Simulation summary

At the GGA-PBEsol level, C on the P site (site 1 of 2) in Ti$_2$Pb$_2$P$_3$F$_3$ (No. 10) (1 in every 9 substituted) shows a length of lattice vector a of 3.906 angstrom, a lattice constant b of 8.844 angstrom, a c lattice constant of 4.911 angstrom, an avg. dopant–NN distance (2 neighbors) of 1.974 angstrom and a change in cell volume per atom of -1.985 %.